Simulation summary

- m-ZrO2, yttrium–titanium complex (YZr–TiZr), charge 0, spin 1/2, about C1 symmetry, nucleus: Zr with 7 O at 2.01 to 2.35 Å, 2.19 Å from the atom with the most spin: hybrid DFT (HSE06) (remark: a lower, rearranged state exists; the isotropic part is numerically unsure by about 3 MHz; the isotropic part lacks core polarization) ⁹¹Zr hyperfine interaction tensor eigenvalue closest to zero 10.5 MHz, A(⁹¹Zr) principal value (middle in magnitude) 12.6 MHz, zirconium-91 principal hyperfine coupling (largest in magnitude) 12.8 MHz